Relaxed structures from a DFT study of Ge on As's site at the Ga core of the Lomer edge dislocation in GaAs (F-43m)

They can include metastable forms and reference structures, such as a clean host or a free molecule. Learned potentials proposed many of the starting structures, and made any amorphous part.

The defect in the dipole's cell (As279Ga280Ge, net moment 1 μB), relaxed in r2SCAN:
560
Lattice="19.9079 -20.1493 -2.0116 19.9108 20.1493 1.9971 0 0 16.0337" pbc="T T T"
Ga 19.956 -17.997 -0.007
As 22.053 -16.59 -0.01
As 18.07 -16.513 -0.007
Ga 20.445 -12.254 -0.009
Ga 24.434 -12.304 -0.012
Ga 16.547 -12.14 -0.005
Ga 12.631 -11.974 -0.002
As 26.514 -10.896 -0.011
As 18.535 -10.755 -0.007
As 22.459 -10.818 -0.011
As 10.614 -10.668 -0.001
As 14.638 -10.674 -0.004
Ga 8.629 -6.67 0.002
Ga 12.605 -6.669 -0.003
Ga 16.505 -6.561 -0.006
Ga 20.372 -6.476 -0.008
Ga 24.381 -6.473 -0.009
Ga 28.47 -6.383 -0.01
Ga 32.583 -6.378 -0.01
As 10.613 -5.361 -0.002
As 6.723 -5.219 0.001
As 14.509 -5.22 -0.004
As 18.36 -5.034 -0.006
As 22.322 -5.027 -0.008
As 26.358 -4.976 -0.009
As 34.692 -4.973 -0.01
As 30.525 -4.855 -0.01
Ga 9.403 -1.244 -0.008
Ga 11.838 -1.234 -0.002
Ga 5.54 -0.813 -0.002
Ga 15.677 -0.814 -0.005
Ga 1.542 -0.739 -0.003
Ga 19.693 -0.739 -0.006
Ga 23.73 -0.697 -0.007
Ga 37.324 -0.694 -0.012
Ga 27.82 -0.62 -0.008
Ga 33.231 -0.619 -0.011
As 19.551 -19.404 1.995
Ga 18.293 -15.095 1.996
Ga 22.269 -15.149 1.983
As 20.332 -13.679 1.994
As 24.355 -13.745 2.002
As 16.475 -13.517 1.999
Ga 18.535 -9.361 1.997
Ga 22.458 -9.372 1.993
Ga 26.502 -9.404 1.991
Ga 10.615 -9.326 2.003
Ga 14.631 -9.328 2
As 8.603 -8.012 2.005
As 12.624 -8.011 2.001
As 16.582 -7.93 1.998
As 20.475 -7.9 1.996
As 24.467 -7.933 1.994
As 28.512 -7.879 1.994
Ga 10.627 -4.028 2.003
Ga 6.841 -3.853 2.005
Ga 14.396 -3.858 2
Ga 18.164 -3.621 1.997
Ga 22.133 -3.595 1.996
Ga 26.223 -3.521 1.995
Ga 34.831 -3.517 1.994
Ga 30.527 -3.362 1.994
As 8.795 -2.513 1.999
As 12.446 -2.511 2.003
As 5.112 -2.209 2.004
As 16.116 -2.207 1.999
As 20.052 -2.145 1.998
As 24.061 -2.116 1.997
As 36.99 -2.114 1.992
As 28.225 -2.022 1.996
As 32.827 -2.022 1.993
Ga 8.161 1.941 2.002
Ga 13.038 1.931 2.001
Ga 4.126 2.12 2.003
Ga 17.181 2.103 1.999
Ga 21.193 2.148 1.998
Ga 25.129 2.208 1.998
Ga 35.921 2.208 1.991
Ga 28.79 2.685 1.996
Ga 32.256 2.683 1.995
As 10.633 3.096 2.001
Ge 6.25 3.467 1.996
As 14.999 3.466 2.001
As 19.101 3.586 2
As 23.069 3.64 1.999
As 26.768 3.937 1.997
As 34.278 3.934 1.994
As 30.523 4.281 1.996
Ga 8.606 7.701 2.001
Ga 12.634 7.718 2.001
Ga 16.709 7.865 2.001
Ga 20.7 7.902 2
Ga 24.593 8.012 1.999
Ga 28.509 8.175 1.997
As 10.617 9.241 2.001
As 14.631 9.266 2.001
As 18.687 9.337 2.001
As 22.608 9.4 1.999
As 26.501 9.475 1.999
Ga 24.637 13.592 1.999
Ga 16.763 13.682 2.001
Ga 20.768 13.676 2
As 18.819 15.125 2
As 22.779 15.115 1.999
Ga 19.952 -18.003 3.999
As 22.045 -16.569 3.994
As 18.072 -16.511 4
Ga 20.444 -12.254 3.997
Ga 24.43 -12.288 3.994
Ga 16.547 -12.14 4.003
Ga 12.631 -11.974 4.006
As 26.514 -10.89 3.998
As 18.534 -10.755 4.001
As 22.453 -10.812 4.001
As 10.614 -10.668 4.007
As 14.637 -10.674 4.004
Ga 8.629 -6.67 4.009
Ga 12.605 -6.669 4.005
Ga 16.504 -6.561 4.003
Ga 20.372 -6.476 4
Ga 24.381 -6.472 3.998
Ga 28.47 -6.382 3.998
Ga 32.583 -6.378 3.998
As 10.614 -5.36 4.006
As 6.723 -5.219 4.007
As 14.509 -5.22 4.004
As 18.36 -5.034 4.001
As 22.322 -5.027 4.001
As 26.358 -4.976 3.999
As 34.692 -4.973 3.998
As 30.525 -4.855 3.998
Ga 9.403 -1.246 4.012
Ga 11.837 -1.234 4.006
Ga 5.541 -0.812 4.011
Ga 15.677 -0.814 4.003
Ga 1.543 -0.74 4.014
Ga 19.693 -0.739 4.003
Ga 23.73 -0.697 4.001
Ga 37.324 -0.694 3.996
Ga 27.82 -0.62 4
Ga 33.231 -0.619 3.998
As 7.743 0.509 3.992
As 13.483 0.536 4
As 3.657 0.695 3.994
As 17.557 0.698 4.003
As 21.588 0.748 4.002
As 25.624 0.82 4.002
As 35.426 0.82 3.996
As 29.28 1.348 4
As 31.767 1.345 3.999
Ga 10.616 4.634 3.999
Ga 6.411 4.876 3.973
Ga 14.831 4.911 4.003
Ga 18.884 5.01 4.004
Ga 22.85 5.056 4.003
Ga 26.678 5.31 4.002
Ga 34.372 5.308 3.998
Ga 30.525 5.581 4
As 8.584 6.213 4.015
As 12.655 6.213 4.005
As 16.796 6.412 4.005
As 20.814 6.479 4.004
As 24.664 6.635 4.003
As 28.516 6.841 4.002
As 32.535 6.841 3.999
Ga 10.62 10.744 4.005
Ga 14.641 10.755 4.005
Ga 18.684 10.783 4.005
Ga 22.607 10.794 4.003
Ga 26.51 10.821 4.003
As 16.676 12.221 4.005
As 24.56 12.222 4.003
As 12.631 12.275 4.005
As 20.666 12.252 4.004
Ga 22.976 16.53 4.003
Ga 19.012 16.558 4.004
As 21.088 18.007 4.002
As 19.551 -19.402 6.005
Ga 18.293 -15.096 6.005
Ga 22.262 -15.147 6
As 20.331 -13.676 6.003
As 24.349 -13.744 6
As 16.475 -13.517 6.008
Ga 18.535 -9.361 6.005
Ga 22.456 -9.367 6.003
Ga 26.502 -9.4 6.001
Ga 10.615 -9.326 6.012
Ga 14.631 -9.328 6.008
As 8.603 -8.012 6.013
As 12.624 -8.011 6.009
As 16.582 -7.93 6.007
As 20.473 -7.897 6.005
As 24.466 -7.931 6.003
As 28.512 -7.877 6.003
Ga 10.629 -4.032 6.012
Ga 6.841 -3.859 6.013
Ga 14.396 -3.858 6.009
Ga 18.164 -3.621 6.005
Ga 22.134 -3.595 6.005
Ga 26.223 -3.52 6.003
Ga 34.83 -3.517 6.001
Ga 30.527 -3.362 6.002
As 8.796 -2.521 6.012
As 12.446 -2.511 6.011
As 5.112 -2.214 6.011
As 16.116 -2.208 6.006
As 20.052 -2.145 6.007
As 24.061 -2.116 6.005
As 36.989 -2.114 6
As 28.225 -2.022 6.004
As 32.826 -2.022 6.002
Ga 8.163 1.895 6
Ga 13.038 1.914 6.006
Ga 4.057 2.089 6.003
Ga 17.177 2.101 6.007
Ga 21.191 2.148 6.007
Ga 25.129 2.208 6.007
Ga 35.922 2.208 5.999
Ga 28.79 2.685 6.004
Ga 32.257 2.683 6.003
As 10.611 3.102 6.005
As 6.234 3.469 6.011
As 14.99 3.466 6.008
As 19.097 3.586 6.008
As 23.068 3.64 6.008
As 26.768 3.937 6.006
As 34.279 3.935 6.002
As 30.524 4.281 6.004
Ga 8.61 7.715 6.005
Ga 12.634 7.718 6.008
Ga 16.709 7.866 6.009
Ga 20.7 7.902 6.008
Ga 24.593 8.012 6.007
Ga 28.509 8.175 6.006
As 10.621 9.246 6.013
As 14.631 9.266 6.01
As 18.687 9.337 6.009
As 22.608 9.4 6.007
As 26.501 9.475 6.007
Ga 24.637 13.592 6.007
Ga 16.763 13.682 6.009
Ga 20.768 13.676 6.008
As 18.819 15.125 6.007
As 22.779 15.115 6.006
Ga 19.95 -18.004 8.01
As 22.043 -16.568 8.007
As 18.072 -16.511 8.01
Ga 20.444 -12.253 8.008
Ga 24.434 -12.292 8.006
Ga 16.547 -12.14 8.012
Ga 12.631 -11.974 8.015
As 26.512 -10.889 8.006
As 18.534 -10.754 8.01
As 22.456 -10.815 8.006
As 10.614 -10.668 8.016
As 14.637 -10.674 8.012
Ga 8.63 -6.671 8.018
Ga 12.606 -6.67 8.014
Ga 16.505 -6.562 8.011
Ga 20.37 -6.473 8.008
Ga 24.381 -6.47 8.007
Ga 28.469 -6.381 8.007
Ga 32.584 -6.376 8.006
As 10.615 -5.363 8.015
As 6.723 -5.221 8.017
As 14.51 -5.221 8.012
As 18.359 -5.033 8.01
As 22.322 -5.026 8.009
As 26.358 -4.975 8.008
As 34.693 -4.972 8.006
As 30.525 -4.854 8.007
Ga 9.402 -1.241 8.014
Ga 11.837 -1.236 8.015
Ga 5.546 -0.824 8.016
Ga 15.679 -0.817 8.011
Ga 1.536 -0.743 8.017
Ga 19.693 -0.74 8.011
Ga 23.73 -0.697 8.01
Ga 37.322 -0.696 8.004
Ga 27.82 -0.62 8.008
Ga 33.231 -0.619 8.006
As 7.743 0.518 8.011
As 13.483 0.532 8.012
As 3.669 0.692 8.014
As 17.556 0.698 8.011
As 21.588 0.748 8.011
As 25.624 0.82 8.011
As 35.427 0.82 8.004
As 29.28 1.347 8.008
As 31.767 1.346 8.007
Ga 10.612 4.628 8.009
Ga 6.405 4.896 8.014
Ga 14.827 4.909 8.012
Ga 18.882 5.009 8.012
Ga 22.849 5.056 8.012
Ga 26.678 5.31 8.01
Ga 34.372 5.308 8.006
Ga 30.525 5.581 8.008
As 8.581 6.209 8.012
As 12.649 6.211 8.013
As 16.793 6.411 8.013
As 20.812 6.479 8.012
As 24.663 6.635 8.011
As 28.515 6.841 8.01
As 32.535 6.841 8.007
Ga 10.62 10.747 8.015
Ga 14.641 10.755 8.014
Ga 18.684 10.783 8.013
Ga 22.607 10.793 8.012
Ga 26.51 10.821 8.012
As 16.676 12.221 8.013
As 24.56 12.221 8.01
As 12.631 12.276 8.015
As 20.666 12.252 8.012
Ga 22.974 16.526 8.012
Ga 19.007 16.554 8.013
As 21.084 18.001 8.011
As 19.551 -19.402 10.016
Ga 18.293 -15.095 10.015
Ga 22.262 -15.147 10.015
As 20.331 -13.675 10.013
As 24.349 -13.743 10.01
As 16.475 -13.517 10.016
Ga 18.535 -9.361 10.014
Ga 22.456 -9.367 10.009
Ga 26.502 -9.4 10.013
Ga 10.615 -9.326 10.021
Ga 14.631 -9.329 10.017
As 8.603 -8.012 10.022
As 12.624 -8.012 10.018
As 16.582 -7.931 10.015
As 20.473 -7.897 10.011
As 24.466 -7.931 10.011
As 28.512 -7.877 10.01
Ga 10.624 -4.03 10.02
Ga 6.842 -3.859 10.022
Ga 14.395 -3.859 10.017
Ga 18.164 -3.622 10.015
Ga 22.134 -3.595 10.014
Ga 26.223 -3.52 10.012
Ga 34.83 -3.518 10.011
Ga 30.526 -3.362 10.011
As 8.794 -2.517 10.015
As 12.445 -2.513 10.019
As 5.113 -2.215 10.02
As 16.116 -2.208 10.016
As 20.052 -2.145 10.015
As 24.061 -2.116 10.014
As 36.989 -2.114 10.009
As 28.225 -2.022 10.013
As 32.826 -2.022 10.01
Ga 8.179 1.901 10.017
Ga 13.043 1.911 10.018
Ga 4.052 2.091 10.02
Ga 17.177 2.101 10.016
Ga 21.191 2.148 10.015
Ga 25.128 2.208 10.015
Ga 35.922 2.208 10.008
Ga 28.79 2.685 10.013
Ga 32.257 2.683 10.012
As 10.613 3.103 10.017
As 6.237 3.459 10.017
As 14.989 3.466 10.018
As 19.097 3.586 10.016
As 23.068 3.64 10.016
As 26.768 3.937 10.014
As 34.279 3.935 10.011
As 30.524 4.281 10.012
Ga 8.602 7.71 10.018
Ga 12.631 7.715 10.018
Ga 16.707 7.864 10.017
Ga 20.699 7.902 10.016
Ga 24.593 8.012 10.016
Ga 28.509 8.175 10.014
As 10.616 9.242 10.018
As 14.628 9.264 10.017
As 18.685 9.336 10.017
As 22.607 9.399 10.015
As 26.501 9.475 10.015
Ga 24.637 13.59 10.016
Ga 16.761 13.68 10.018
Ga 20.767 13.674 10.016
As 18.818 15.123 10.017
As 22.778 15.113 10.015
Ga 19.952 -18.003 12.022
As 22.045 -16.568 12.02
As 18.072 -16.511 12.019
Ga 20.444 -12.253 12.019
Ga 24.428 -12.287 12.017
Ga 16.547 -12.14 12.021
Ga 12.63 -11.974 12.023
As 26.513 -10.89 12.014
As 18.534 -10.755 12.018
As 22.452 -10.81 12.011
As 10.614 -10.668 12.025
As 14.637 -10.674 12.021
Ga 8.63 -6.67 12.028
Ga 12.606 -6.67 12.023
Ga 16.505 -6.562 12.019
Ga 20.372 -6.476 12.017
Ga 24.381 -6.472 12.017
Ga 28.469 -6.382 12.016
Ga 32.582 -6.379 12.015
As 10.615 -5.362 12.022
As 6.723 -5.221 12.026
As 14.51 -5.221 12.021
As 18.36 -5.034 12.019
As 22.322 -5.027 12.018
As 26.358 -4.976 12.016
As 34.692 -4.973 12.015
As 30.525 -4.855 12.015
Ga 9.402 -1.24 12.019
Ga 11.838 -1.236 12.023
Ga 5.545 -0.824 12.025
Ga 15.679 -0.817 12.021
Ga 1.536 -0.743 12.027
Ga 19.693 -0.74 12.02
Ga 23.73 -0.697 12.018
Ga 37.322 -0.696 12.014
Ga 27.82 -0.62 12.017
Ga 33.231 -0.619 12.015
As 7.742 0.518 12.02
As 13.483 0.532 12.024
As 3.669 0.693 12.026
As 17.556 0.698 12.02
As 21.588 0.748 12.019
As 25.624 0.82 12.019
As 35.427 0.82 12.013
As 29.28 1.348 12.017
As 31.767 1.346 12.016
Ga 10.612 4.628 12.026
Ga 6.405 4.897 12.021
Ga 14.827 4.909 12.023
Ga 18.882 5.009 12.021
Ga 22.849 5.056 12.02
Ga 26.678 5.31 12.018
Ga 34.372 5.308 12.015
Ga 30.525 5.581 12.017
As 8.581 6.21 12.023
As 12.649 6.211 12.023
As 16.792 6.411 12.022
As 20.812 6.479 12.021
As 24.663 6.635 12.019
As 28.515 6.841 12.018
As 32.535 6.841 12.016
Ga 10.62 10.748 12.021
Ga 14.64 10.754 12.021
Ga 18.683 10.782 12.021
Ga 22.606 10.792 12.02
Ga 26.51 10.82 12.02
As 16.675 12.22 12.021
As 24.56 12.22 12.02
As 12.631 12.276 12.021
As 20.665 12.251 12.02
Ga 22.974 16.524 12.02
Ga 19.007 16.554 12.021
As 21.087 18.002 12.019
As 19.55 -19.404 14.025
Ga 18.293 -15.096 14.024
Ga 22.268 -15.148 14.032
As 20.332 -13.679 14.021
As 24.354 -13.743 14.006
As 16.475 -13.517 14.025
Ga 18.536 -9.361 14.023
Ga 22.458 -9.372 14.02
Ga 26.502 -9.404 14.021
Ga 10.615 -9.326 14.029
Ga 14.631 -9.328 14.026
As 8.603 -8.013 14.031
As 12.623 -8.011 14.027
As 16.582 -7.931 14.024
As 20.474 -7.9 14.022
As 24.467 -7.933 14.02
As 28.512 -7.879 14.02
Ga 10.629 -4.031 14.028
Ga 6.841 -3.858 14.031
Ga 14.396 -3.858 14.024
Ga 18.165 -3.622 14.023
Ga 22.134 -3.596 14.022
Ga 26.223 -3.521 14.021
Ga 34.83 -3.518 14.019
Ga 30.527 -3.362 14.02
As 8.796 -2.519 14.019
As 12.447 -2.511 14.028
As 5.112 -2.214 14.029
As 16.117 -2.208 14.025
As 20.053 -2.145 14.024
As 24.061 -2.116 14.022
As 36.988 -2.115 14.018
As 28.225 -2.022 14.021
As 32.826 -2.022 14.019
Ga 8.163 1.897 14.034
Ga 13.038 1.914 14.028
Ga 4.057 2.09 14.037
Ga 17.177 2.101 14.025
Ga 21.191 2.148 14.024
Ga 25.128 2.208 14.023
Ga 35.922 2.208 14.017
Ga 28.79 2.685 14.021
Ga 32.257 2.683 14.02
As 10.611 3.102 14.03
As 6.234 3.47 14.02
As 14.989 3.466 14.027
As 19.097 3.586 14.025
As 23.068 3.64 14.024
As 26.768 3.937 14.022
As 34.279 3.935 14.019
As 30.524 4.281 14.021
Ga 8.61 7.715 14.031
Ga 12.633 7.718 14.027
Ga 16.708 7.865 14.026
Ga 20.7 7.902 14.025
Ga 24.593 8.011 14.024
Ga 28.509 8.175 14.023
As 10.621 9.247 14.023
As 14.63 9.265 14.026
As 18.686 9.337 14.026
As 22.608 9.399 14.024
As 26.501 9.475 14.024
Ga 24.637 13.59 14.024
Ga 16.761 13.68 14.025
Ga 20.766 13.674 14.024
As 18.817 15.123 14.024
As 22.778 15.112 14.023
As 7.741 0.511 16.038
As 13.483 0.536 16.035
As 3.657 0.696 16.045
As 17.557 0.698 16.028
As 21.588 0.748 16.027
As 25.624 0.82 16.027
As 35.426 0.82 16.021
As 29.28 1.347 16.025
As 31.767 1.345 16.024
Ga 10.615 4.635 16.037
Ga 14.831 4.911 16.031
Ga 18.884 5.01 16.029
Ga 22.85 5.056 16.029
Ga 26.678 5.31 16.027
Ga 34.371 5.308 16.023
Ga 30.525 5.581 16.025
As 8.583 6.213 16.02
As 12.654 6.213 16.03
As 16.796 6.412 16.03
As 20.814 6.479 16.029
As 24.664 6.635 16.028
As 28.515 6.842 16.027
As 32.535 6.841 16.024
Ga 10.62 10.744 16.031
Ga 14.641 10.755 16.03
Ga 18.684 10.782 16.03
Ga 22.607 10.793 16.029
Ga 26.51 10.821 16.029
As 16.676 12.221 16.03
As 24.56 12.221 16.029
As 12.631 12.275 16.031
As 20.666 12.251 16.029
Ga 22.973 16.526 16.027
Ga 19.007 16.554 16.028
As 21.084 18.001 16.027
Ga 6.408 4.878 16.061
